First-principles data

Mg2Ni2Ga (C2/c, No. 15) was studied in r²SCAN, where its CIELAB lightness equals 80, its color coordinate a* equals 1, its colour coordinate b* equals 4 and its metric chroma C*ab equals 4. Within r²SCAN+U, MgMn5O8 (I-4m2, No. 119) is found to have a fully spin-polarised energy range at the top of the valence band of 0.24 eV and an opposite-spin conduction band edge above the CBM of 0.02 eV. Ba2Sr3Ca4 (C2/m, No. 12) was studied in r²SCAN, where its DOS(EF) equals 1.33 per eV per atom. Within r²SCAN, Y2Rh3ZnSi4 (P-4m2, No. 115) is found to have an average volume per atom of 16.6 A^3/atom.